DFT results

Task: estimate the optB88-vdW//rev-vdW-DF2 result for CH2OH* on C6H6-precovered Mo(110), 1.7 C6H6 nm⁻² (lateral cell area: 1.75 nm²) (remark: the same calculation in rev-vdW-DF2 missed its lab check on clean surfaces; the clean surface's cell may differ in width).
Answer: change in adsorption energy from the clean surface (positive if weaker) 0.05 eV

Task: estimate the rev-vdW-DF2 result for H2O adsorbed on Ru(10-15) precovered with 1.8 (Cp) per nm² (1.69 nm² cell) (remark: this method missed its lab check on clean surfaces; the clean surface's cell may differ in width).
Answer: change in adsorption energy from the clean surface (positive if weaker) 0.16 eV